First-principles data

With r2SCAN, we obtain for CdZn3Sn2O8 [R-3m] (remark: without LO-TO splitting) a top optical phonon of 690 cm-1. Calculations on cobalt digermanide [Cmce] (+3% (100) biaxial strain) with PET-MAD-S 1.6 (machine-learned potential) (remark: without LO-TO splitting) yield a top optical phonon of 260 cm-1. Calculations on WGe [P2<sub>1</sub>3] (-1.5% axial strain in the [111] direction) with PBEsol (remark: without LO-TO splitting) yield a top optical phonon of 306 cm-1. With PBEsol, we obtain for Au<sub>3</sub>AgY<sub>2</sub>Mg<sub>2</sub> [I4mm] (remark: without LO-TO splitting) a top optical phonon of 234 cm-1. With HSE06, we obtain for HfFe5 [F-43m] (remark: without LO-TO splitting) a top optical phonon of 386 cm-1. Calculations on FeSi2 [Fm-3m] (+1% biaxial strain in the (111) plane) with r2SCAN (remark: without LO-TO splitting) yield a top optical phonon of 320 cm-1. With PBEsol, we obtain for Fe<sub>3</sub>Pt [R-3m] (remark: without LO-TO splitting) a top optical phonon of 270 cm-1. With PET-OMat-S (machine-learned potential), we obtain for Co<sub>4</sub>Zr<sub>3</sub>Ge<sub>4</sub> [Immm] (-0.8% (001) biaxial strain) (remark: without LO-TO splitting) a top optical phonon of 304 cm-1. With r2SCAN, we obtain for GaIn<sub>2</sub>Sc<sub>2</sub>N<sub>5</sub> [R-3m] (remark: without LO-TO splitting) a top optical phonon of 646 cm-1. With PBEsol, we obtain for PdPtLu<sub>2</sub> [Fm-3m] (remark: without LO-TO splitting) a top optical phonon of 131 cm-1. With r2SCAN, we obtain for ZrLi<sub>2</sub>KCsSe<sub>4</sub> [P2] (remark: without LO-TO splitting) a top optical phonon of 406 cm-1. Calculations on ZrCu2In [Fm-3m] (at 6 GPa) with PBEsol (remark: without LO-TO splitting) yield a top optical phonon of 210 cm-1. With HSE06, we obtain for HgMg<sub>4</sub>O<sub>5</sub> [I4/m] (remark: without LO-TO splitting) a top optical phonon of 604 cm-1. With SevenNet-0 (machine-learned potential), we obtain for Cu<sub>3</sub>V [Pm-3m] (remark: without LO-TO splitting) a top optical phonon of 266 cm-1. Calculations on AgBS<sub>2</sub> [C2/m] with PET-MAD-S 1.6 (machine-learned potential) (remark: without LO-TO splitting) yield a top optical phonon of 858 cm-1. With PBEsol, we obtain for Al<sub>5</sub>In<sub>2</sub>As<sub>4</sub>P<sub>3</sub> [R3m] (remark: without LO-TO splitting) a top optical phonon of 441 cm-1. Calculations on Zn4Hg2TeSSe4 [C2, No. 5] (under +3.6% shear between [100] and [010]) with Stillinger-Weber (force field) (remark: without LO-TO splitting) yield a top optical phonon of 410 cm-1. Calculations on CaBaOS [P6<sub>3</sub>mc] with r²SCAN+D3(BJ)-ATM (remark: without LO-TO splitting) yield a top optical phonon of 552 cm-1. With r2SCAN, we obtain for NaMgBiO4 [I-4] (at 20 GPa) (remark: without LO-TO splitting) a top optical phonon of 671 cm-1. With HSE06, we obtain for CuPtScMg [F-43m] (remark: without LO-TO splitting) a top optical phonon of 281 cm-1. With HSE06, we obtain for Pd<sub>4</sub>Nb [I4/m] (remark: without LO-TO splitting) a top optical phonon of 204 cm-1. With PBEsol, we obtain for Hg<sub>4</sub>S<sub>3</sub>Se [P3m1] (remark: without LO-TO splitting) a top optical phonon of 275 cm-1. Calculations on BiCd<sub>2</sub>YO<sub>6</sub> [R3] with PBEsol (remark: without LO-TO splitting) yield a top optical phonon of 616 cm-1. With PBEsol, we obtain for Pd<sub>3</sub>TeS<sub>3</sub>Se<sub>2</sub> [Cm] (remark: without LO-TO splitting) a top optical phonon of 273 cm-1. Calculations on W<sub>2</sub>STe<sub>3</sub> [P-3m1] with r²SCAN+rVV10 (remark: without LO-TO splitting) yield a top optical phonon of 385 cm-1. With r2SCAN, we obtain for AlCo<sub>2</sub>FeC [P4/mmm] (+2% (100) biaxial strain) (remark: without LO-TO splitting) a top optical phonon of 701 cm-1. Calculations on CuAu-ordered copper aluminium diselenide with rev-vdW-DF2 (remark: without LO-TO splitting) yield a top optical phonon of 360 cm-1. Calculations on YPd5Ge [P4/mmm] with PBEsol (remark: without LO-TO splitting) yield a top optical phonon of 246 cm-1. With r2SCAN, we obtain for IrRhCdPb [F-43m] (on the lattice of IrRhCdGa) (remark: without LO-TO splitting) a top optical phonon of 219 cm-1. With PET-MAD-S 1.6 (machine-learned potential), we obtain for MgLiNaTe<sub>2</sub> [P3m1] (remark: without LO-TO splitting) a top optical phonon of 314 cm-1. With PBEsol, we obtain for Zn<sub>2</sub>Pb<sub>3</sub>S<sub>5</sub> [R-3m] (remark: without LO-TO splitting) a top optical phonon of 261 cm-1. With PET-OMAD-S (machine-learned potential), we obtain for BiBa [C2/m] (remark: without LO-TO splitting) a top optical phonon of 110 cm-1.